[r2SCAN] tetragonal CaCe2S2F4 (space group I4/mmm): closest Ca–F contact distance = 2.38 Å, closest Ce–F contact distance = 2.56 Å, closest Ce–S contact distance = 2.92 Å